compound  symmetry  system  functional  remark  result
YO2  P42/mnm, tetragonal  -  SCAN  -  reflectance (589 nm) 62.10 %; RI at 589 nm 0.331; extinction coefficient k at 589 nm 1.312; RI at 193 nm 2.032; extinction coefficient k at 193 nm 0.043
Nb4O5  P42/nmc, tetragonal  +2.4% biaxial strain in the (100) plane, other dimensions held  GGA-PBEsol  -  reflectance (589 nm) 46.50 %; RI at 589 nm 4.334; extinction coefficient k at 589 nm 1.988; RI at 193 nm 2.049; extinction coefficient k at 193 nm 1.263
Bi5SnS5  C2/m, monoclinic  -  GGA-PBEsol  -  reflectance (589 nm) 60.38 %; RI at 589 nm 3.660; extinction coefficient k at 589 nm 3.903; RI at 193 nm 1.116; extinction coefficient k at 193 nm 1.380
FeNi2Al3  P4/mmm, tetragonal  -  TASK  -  reflectance (589 nm) 48.85 %; RI at 589 nm 2.278; extinction coefficient k at 589 nm 2.659; RI at 193 nm 2.021; extinction coefficient k at 193 nm 2.032
IrAlO4  I41md, tetragonal  at 7.5 GPa  GGA-PBEsol  -  reflectance (589 nm) 23.21 %; RI at 589 nm 2.266; extinction coefficient k at 589 nm 1.066; RI at 193 nm 2.366; extinction coefficient k at 193 nm 0.834
Zn2Hg2SSe3  P-421m, tetragonal  -  DFT-LDA  -  reflectance (589 nm) 28.90 %; RI at 589 nm 3.039; extinction coefficient k at 589 nm 0.885; RI at 193 nm 2.029; extinction coefficient k at 193 nm 1.827
BaInSn4  Immm, orthorhombic  -  r²SCAN  -  reflectance (589 nm) 67.41 %; RI at 589 nm 2.546; extinction coefficient k at 589 nm 4.321; RI at 193 nm 0.613; extinction coefficient k at 193 nm 2.018
RbKAg2Cl6  P-1, triclinic  at 8 GPa  r²SCAN  doubtful: two programs disagree under PBEsol  reflectance (589 nm) 10.56 %
Ta2Mo5  R-3m, rhombohedral  -  r²SCAN  -  reflectance (589 nm) 59.74 %; RI at 589 nm 3.667; extinction coefficient k at 589 nm 3.828; RI at 193 nm 1.094; extinction coefficient k at 193 nm 3.187
Ca3CdO4  Pmmm  -  G0W0+BSE  -  reflectance (589 nm) 12.19 %; RI at 589 nm 2.073
PbTiSe3  Pm-3m  -  r²SCAN  -  reflectance (589 nm) 52.03 %; RI at 589 nm 2.517; extinction coefficient k at 589 nm 2.936
TaV2Ge2  P4/mbm, tetragonal  -  GGA-PBEsol  -  reflectance (589 nm) 53.20 %; RI at 589 nm 3.235; RI at 193 nm 2.104; extinction coefficient k at 193 nm 2.686
Mn5Co  P-62m  -  r²SCAN  -  reflectance (589 nm) 71.43 %; RI at 589 nm 4.988
HfTiP  P-62m, hexagonal  +1% uniaxial strain along [11-20], other dimensions held  GGA-PBEsol  -  reflectance (589 nm) 58.56 %; RI at 589 nm 2.708; extinction coefficient k at 589 nm 3.520; RI at 193 nm 2.126; extinction coefficient k at 193 nm 2.109
AgCuCl6  R-3, rhombohedral  at 3 GPa  GGA-PBEsol  -  reflectance (589 nm) 53.54 %; RI at 589 nm 1.324; extinction coefficient k at 589 nm 2.449; RI at 193 nm 2.035; extinction coefficient k at 193 nm 0.329
HfAg  P4/nmm, tetragonal  +2.25% shear strain between [100] and [001]  rMS-RPBEl  -  reflectance (589 nm) 55.79 %; RI at 589 nm 3.772; extinction coefficient k at 589 nm 3.370; RI at 193 nm 1.792; extinction coefficient k at 193 nm 1.877
Ti3Pb  Pm-3m, cubic  -  AM05  -  reflectance (589 nm) 63.24 %; RI at 589 nm 2.567; extinction coefficient k at 589 nm 3.899; RI at 193 nm 1.107; extinction coefficient k at 193 nm 2.747
CaAgSb  Pnma, orthorhombic  +1.5% biaxial strain in the (001) plane, other dimensions held  GGA-PBEsol  -  reflectance (589 nm) 48.57 %; RI at 589 nm 4.596; extinction coefficient k at 589 nm 2.105; RI at 193 nm 1.209; extinction coefficient k at 193 nm 1.794
CeAu2Ga2  I4/mmm  -  GGA-PBEsol  -  reflectance (589 nm) 59.43 %; RI at 589 nm 1.700; extinction coefficient k at 589 nm 3.077; RI at 193 nm 1.096; extinction coefficient k at 193 nm 2.120
Cu2SiSe3  Cm, monoclinic  -  r²SCAN  -  reflectance (589 nm) 29.10 %; RI at 589 nm 3.269; extinction coefficient k at 589 nm 0.466; RI at 193 nm 2.403; extinction coefficient k at 193 nm 1.611
SrCaFeGeO6  F-43m, cubic  on the lattice of SrCaFeSnO6  GGA-PBEsol  -  reflectance (589 nm) 38.53 %; RI at 589 nm 1.348; extinction coefficient k at 589 nm 1.805; RI at 193 nm 2.065; extinction coefficient k at 193 nm 0.685
Ti2Rh2MgZn  C2/m, monoclinic  -  r²SCAN  -  reflectance (589 nm) 51.95 %; RI at 589 nm 3.323; extinction coefficient k at 589 nm 2.996; RI at 193 nm 1.123; extinction coefficient k at 193 nm 2.041
CdPbAs2  Ama2, orthorhombic  on the lattice of CdSnAs2  r²SCAN  -  reflectance (589 nm) 35.05 %; RI at 589 nm 3.049; extinction coefficient k at 589 nm 1.543; RI at 193 nm 1.220; extinction coefficient k at 193 nm 2.216
PdIn2F5  P4/mmm, tetragonal  +2% biaxial strain in the (001) plane, other dimensions held  r²SCAN  doubtful: the k-mesh, or the interpolation on it, may be too coarse  reflectance (589 nm) 3.823 %; RI at 589 nm 1.459; extinction coefficient k at 589 nm 0.145
Pd4Ag5  C2/m  -  r²SCAN  -  reflectance (589 nm) 58.10 %; RI at 589 nm 2.397; extinction coefficient k at 589 nm 3.368; extinction coefficient k at 193 nm 1.324
hafnium dodecaboride  Fm-3m, cubic  -  r²SCAN  -  reflectance (589 nm) 25.50 %; RI at 589 nm 1.324; extinction coefficient k at 589 nm 1.307; RI at 193 nm 2.173; extinction coefficient k at 193 nm 1.599
Na2PbSiSe4  I-42m, tetragonal  -  r²SCAN  doubtful: two programs disagree under PBEsol  reflectance (589 nm) 37.68 %; extinction coefficient k at 589 nm 1.532
Bi2SiN2O2  P-3m1, trigonal  -  HSEsol  -  reflectance (589 nm) 26.23 %; RI at 589 nm 3.093; extinction coefficient k at 589 nm 0.139; RI at 193 nm 2.133; extinction coefficient k at 193 nm 1.601
TiRuIr2Si5  P3m1, trigonal  on the lattice of TiRuNi2Si5  GGA-PBEsol  -  reflectance (589 nm) 46.96 %; RI at 589 nm 2.458; extinction coefficient k at 589 nm 2.565; RI at 193 nm 2.442; extinction coefficient k at 193 nm 2.170
La3Cu4Al4  I-43m  on the lattice of La3Cu4Sn4  GGA-PBEsol  -  reflectance (589 nm) 63.75 %; RI at 589 nm 2.417; extinction coefficient k at 589 nm 3.872; RI at 193 nm 0.830; extinction coefficient k at 193 nm 2.014
Mg4TiAg5  P4/mmm, tetragonal  -  LAK  -  reflectance (589 nm) 60.25 %; RI at 589 nm 2.107; extinction coefficient k at 589 nm 3.398; RI at 193 nm 0.898; extinction coefficient k at 193 nm 1.471
Hf2Ag5  I4/mmm, tetragonal  -  MS-B86bl  -  reflectance (589 nm) 59.37 %; RI at 589 nm 2.692; extinction coefficient k at 589 nm 3.588; RI at 193 nm 1.141; extinction coefficient k at 193 nm 1.551